| crystal | symmetry | case | experimental value | functional | remark | result |
|---|---|---|---|---|---|---|
| cinnabar-phase CdTe | - | substitutional Rh impurity at the Cd site, site fraction 1/12 | - | r²SCAN+rVV10 | - | calculated gap between filled and empty levels 0.000 eV |
| HfZrN2 | C2/m | (010) surface, 7.9 Å film | - | SevenNet-0 (machine-learned potential) | - | surface energy 2.04 J/m2 |
| Ba2Sc2O5 | C2/c | substitutional N impurity at the O site (site 2 of 4), site fraction 1/20 | - | DFT (r2SCAN) | - | net spin moment of the cell 1 μB; largest spin moment on one atom 0.724 μB |
| RuCo4Ni | Amm2 | (110) face, 6.4 Å thick film | - | hybrid DFT (HSE06) | - | density of states within about 0.2 eV of the Fermi level 0.235 states/eV per atom; spin polarisation near the Fermi level -7.88 %; largest spin moment on one atom 2.295 μB |
| IrCu3 | R-3m | (11-20) face, 6.5 Å thick film | - | r²SCAN+SOC | - | work function 4.56 eV |
| VMnFeGa | F-43m | (110) face, 8.0 Å thick film | - | DFT-PBEsol | doubtful | net magnetic moment 0.50 μB/atom |
| PtAg3 | - | (11-20)-oriented film, film thickness ~8 Å, {110}-oriented with respect to the parent cubic axes | - | HSEsol | doubtful | density of states within about 0.2 eV of the Fermi level 0.289 states/eV per atom |
| Cd4Zn6SeS3Te6 | Cm | - | - | Stillinger-Weber (force field) | - | bulk modulus 61 GPa |
| SrFe2Se4 | I4/m | - | - | DFT (r2SCAN) | - | volume 24.8 Å³/atom |
| BaLa2ZnS5 | I4/mcm | substitutional Ca impurity at the La site, site fraction 1/8 | - | DFT (r2SCAN) | - | lattice constant a 7.979 Å; lattice constant c 13.68 Å; mean distance from the doped site to its 8 nearest neighbours 3.023 Å; change in volume per atom -0.692 % |
| Pt5NiAl9 | P3m1 | neutral Al vacancy (site 1 of 9), simulation box of 45 atoms | - | DFT (r2SCAN) | - | density of states within about 0.4 eV of the Fermi level 0.228 states/eV per atom |
| La4RuCuAu2 | Pmm2 | - | - | hybrid DFT (HSE06) | - | calculated band gap 0.00 eV |
| Be12Nb | I4/mmm | neutral Nb-on-Be antisite (12-fold site), 52-atom cell, Nb-rich | - | MACE-MPA-0 (machine-learned potential) | - | formation energy 3.46 eV |
| Ca2N2I | C2/c | - | - | PET-OMat-S (machine-learned potential) | - | shear modulus (Hill average) 20.65 GPa; Young's modulus (Hill average) 52.86 GPa; Poisson's ratio (Hill average) 0.280; longitudinal speed of sound in a polycrystal 4.202 km/s; transverse speed of sound in a polycrystal 2.324 km/s; elastic Debye temperature 282.1 K |
| beta1-Ni3Si | - | substitutional Na impurity at the Si site, site fraction 1/8 | - | hybrid DFT (HSE06) | doubtful: it includes the strain energy of another functional's geometry | substitution energy 2.01 eV |
| CdO | P6_3/m | (0001) face, 3.7 Å thick film | CdO (Fm-3m): smallest direct gap 2.29 eV (polycrystal, Burstein-shifted, degenerate n-type, 0.9-1.6e20 electrons per cm3, photocurrent quantum-yield spectra) | DFT-PBEsol | - | calculated smallest direct gap 1.788 eV |